Simulation summary

Ta2O5 (Cm) by HSE06@PBE -> calculated E_gap 5.0 eV [lab value: Ta2O5 (phase not stated): band gap 4.0 eV (n-type)]
Cr3Si-type V3As by DFT-LDA -> mean atomic volume 12 Å^3/atom
Ti2PtNiSi2 (Pmn21) by SevenNet-l3i5 (machine-learned potential) -> mean atomic volume 14 Å^3/atom
TiInN2 (P4/mmm), on the lattice of HfTiN2 by GGA-PBEsol -> elastic Debye temperature θ_D 624.7 K